First-principles data

reaction Ru(dmpd)2* → Ru(dmpd)* + dmpd* on Ru(0001) precovered with 5.0 H per nm², 1.59 nm² cell, dmpd: 2,4-dimethylpentadienyl; harmonic transition-state theory on r2SCAN+rVV10//rev-vdW-DF2 (remark: the same calculation in rev-vdW-DF2 missed its lab check on clean surfaces' barriers; the barrier may be far too high, as the path may not begin at the reactant's lowest pose; the search may have missed a lower arrangement of the layer; any barrier to entering the layer is left out; DFT didn't follow the whole path; the saddle is mainly another motion than the bond's breaking; may be too fast, as any rise to the separated fragments isn't counted); log10(reaction probability per collision from the gas) at 300 °C, site blocking by the layer ignored 0.0
reaction Ir(MeCp)(chd)* → Ir(chd)* + (MeCp)* on Ir(211) precovered with 7.7 CO per nm², 1.82 nm² cell, chd: 1,3-cyclohexadiene; harmonic transition-state theory on optB88-vdW//rev-vdW-DF2 (remark: the same calculation in rev-vdW-DF2 missed its lab check on clean surfaces' barriers; any barrier to entering the layer is left out; may be too fast, as any rise to the separated fragments isn't counted); log10(reaction probability per collision from the gas) at 300 °C, site blocking by the layer ignored 0.0